Calculated properties

When an O atom (of a hydroxyl; neighbours Zn at 2.02 Å (which has 4 O), Zn at 2.06 Å (4 O), In at 2.20 Å (5 O); H at 0.990 Å; 0.99 Å from the defect) at interstitial H (charge +1; as a hydroxyl; nearest metals Zn at 2.4 Å, Zn at 2.4 Å, Zn at 2.6 Å, Zn at 2.6 Å and In at 2.6 Å) in amorphous In-Zn-O with In:Zn = 1:3 is calculated with LAK ΔSCF on r²SCAN geometries (remark: a learned potential made the glass; without the cell's charged background, about 0.2 eV higher per unit of positive charge), the O 1s XPS binding energy shift vs. the mean over O atoms in the defect-free film is 2.00 eV.